Calculated properties

| Formula | Symmetry | System | Method | Calculated band gap [eV] | measured |
|---|---|---|---|---|---|
| CuCdSe$_2$O$_6$ | P2$_1$/c, no. 14 | - | revTPSS | 1.25 | - |
| sodium tetrahydroborate | P4$_2$/nmc, no. 137 | - | rev-vdW-DF2 | 6.26 | - |
| defect chalcopyrite cadmium indium telluride | I-4, no. 82 | using the r2SCAN-rVV10 relaxed structure | mBJ | 1.60 | band gap 1.15 eV (indirect) |
| In$_3$Ru | P4$_2$/mnm, no. 136 | - | r²SCANh | 0.74 | - |